First-principles data

A complex of aluminum substituting for zirconium and titanium substituting for hafnium (Al_Zr–Ti_Hf) in ZrHfO4 (Pc) (polar orthorhombic phase, Hf and Zr in alternate (001) planes, charge 0, spin 1/2, about C1 symmetry, nucleus: Ti with 7 O at 1.89 to 2.60 Å, part of the defect, 3.21 Å from the atom with the most spin) was studied in r2SCAN on HSE06 geometries (remark: a lower, rearranged state exists), where its net spin on the atom (in its Voronoi cell) equals -0.004 electrons.

the elementary step H2O(ads) + F(ads) → HF(ads) + OH(ads) on θ-CuAl2(101) (Al/Cu termination) was studied in harmonic transition-state theory on r2SCAN+rVV10//rev-vdW-DF2 (remark: the same calculation in rev-vdW-DF2 missed its lab check on barriers), where its log10 of the backward rate constant in s⁻¹ (300 °C, per site at unit coverages) equals 12.8.

Within G0W0@ωB97X-D3(BJ)//ωB97X-D3(BJ), gaseous Ir(NH2) (name: amidoiridium) (remark: not checked against measurements) is found to have a binding energy of occupied level 7 (counted from the highest, with levels of like energy grouped) of 10.3 eV, a binding energy of occupied level 8 (counted from the highest, with levels of like energy grouped) of 12.0 eV, a binding energy of occupied level 9 (counted from the highest, with levels of like energy grouped) of 14.6 eV, a binding energy of occupied level 10 (counted from the highest, with levels of like energy grouped) of 16.9 eV and a binding energy of occupied level 11 (counted from the highest, with levels of like energy grouped) of 26.4 eV.

An O atom (bonded to 2 In and 2 Ga at 1.84 to 2.30 Å) in amorphous phase of In-Ga-Zn-O with 2:3:1 cation stoichiometry (sample 8, generated by quenching, no defect introduced) was studied in DFT (r2SCAN) (remark: such values missed their lab check; a learned potential made the glass; the sign means little, as η is near 1), where its quadrupole coupling C_Q of ¹⁷O equals 3.35 MHz and its field-gradient asymmetry η equals 0.94.